According to MACE-MPA-0+D3(BJ) (machine-learned potential), Al2 N1 P1 in R3m has a compression modulus of 115 GPa.

At the WC level, Si-site Ga (site 2 of 2) in Ge3 N8 Si3 in C2 (1 out of 6) shows a total magnetization of the cell of 1 μ_B and a largest local magnetic moment (spin contribution) of 0.100 μ_B.

At the LDA level, the (100) surface of Ag3 Sn1 in Pmmn (thickness t = 4.7 Å) shows a work function of 4.78 eV.

According to rev-vdW-DF2, MnHgSeTe in P3m1 (remark: not the ground state) has a density of states within about 0.2 eV of the Fermi energy of 0.283 states/eV per atom, a ⟨v_F⟩ of 2.143 10⁵ m/s, a spin polarisation near the Fermi level of -44.27 % and a largest local magnetic moment (spin contribution) of 4.161 μ_B.

According to PBEsol, a (001) film of ZrC (about 9 Å thick) has a work function of 3.99 eV.

At the MACE-MPA-0+D3(BJ) (machine-learned potential) level, KLiNb2O6 in R3 shows a second-order elastic constant C11 of 123.7 GPa, a second-order elastic constant C12 of 20.72 GPa, a second-order elastic constant C13 of 34.53 GPa, a second-order elastic constant C33 of 183.7 GPa, a second-order elastic constant C44 of -12.67 GPa and a highest Gamma-point phonon wavenumber of the calculated cell of 879.9 1/cm.

According to r2SCAN+D3(BJ), a 2D form of O6 Sn5 Zn1 in Pm (2 monolayers) (remark: doubtful) has an ionization potential of 4.40 eV.

According to PBE, the (10-10) surface of L11 PtCu in R-3m (thickness t = 6.3 Å) has a mean NN distance of 2.594 Å, a film thickness (nucleus to nucleus) of 5.274 Å and a min. internuclear distance of 2.548 Å.

According to r2SCAN, the (11-20) surface of Se1 Te2 Zn3 in P3m1 (thickness t = 4.3 Å) has a mean NN distance of 2.476 Å, a film thickness (nucleus to nucleus) of 2.731 Å and a min. internuclear distance of 2.376 Å.

At the PBE level, the (001) surface of Fe2 Mn1 in Fmmm (thickness t = 17.8 Å) shows a density of states within about 0.2 eV of the Fermi energy of 1.145 states/eV per atom, a spin polarisation near the Fermi level of 37.69 % and a largest local magnetic moment (spin contribution) of 2.338 μ_B.

At the MACE-MPA-0 (machine-learned potential) level, the (100) surface of As1 Ga3 N2 in Imm2 (thickness t = 3.4 Å) shows a γ_surf of 0.37 J m-2.

According to PBE, K2 O7 Pb2 Si2 in P-3 has a compression modulus of 40 GPa.

At the PW91 level, the (100) surface of Ca1 Co1 Mn1 P2 in I-4m2 (thickness t = 3.8 Å) (remark: doubtful) shows a calculated band gap E_g of 0.00 eV.

According to PBEsol, Se-site Sb (site 1 of 2) in Cd5 S3 Se2 in R3m (25% Sb doping) has a lattice parameter along the a axis of 4.178 Å, a cell parameter along the c axis of 52.63 Å, an average distance from the impurity site to the 4 nearest atoms of 2.804 Å and a relative variation of the volume per atom of 1.468 %.

According to LDA, the (110) surface of Ge2 Si2 Ti1 V1 in F222 (thickness t = 6.2 Å) has a work function of 4.78 eV.

According to PBEsol, the (110) surface of La1 Ni1 Si1 in I4_1md (thickness t = 7.3 Å) has a density of states within about 0.2 eV of the Fermi energy of 0.669 states/eV per atom.

At the PET-OMat-S (machine-learned potential) level, As3 Ga2 In4 P3 in Cm shows a ΔE_f of -0.25 eV/atom.

According to PBEsol, Ba2 Nb1 O6 Ti1 in P4/mmm has a ΔE_f of -3.33 eV/atom.

At the PBE+D3(BJ) level, the (100) surface of Ca2 F6 Sr1 in I4/mmm (thickness t = 7.8 Å) shows an ionization potential of 6.69 eV.

At the LDA level, a 2D form of Mo1 S1 Se1 in Cm (2 monolayers) (remark: doubtful) shows a conduction band minimum below the vacuum level of 4.34 eV.

At the PBE+D3(BJ) level, the neutral Se vacancy (site 2 of 4) in Mo1 S4 Se4 W3 in P3m1 (cell size N_atoms = 36) shows an average outward movement of the atoms coordinating the defect site of -0.061 Å and a largest displacement magnitude among host-lattice atoms of 0.069 Å.

According to PBEsol, Al5InP3As3 in Pm has a volume per atom of 22.4 Å3/atom.

At the PBE+D3(BJ) level, the (0001) surface of quartz (SiO2) in P3_221 (thickness t = 9.1 Å) shows an ionization potential of 8.12 eV. In the lab, SiO2 (amorphous) shows an ionisation energy of 9.4 eV.

According to r2SCAN, the (100) surface of O1 Rb1 in Immm (thickness t = 8.3 Å) has a conduction band minimum below the vacuum level of 0.55 eV.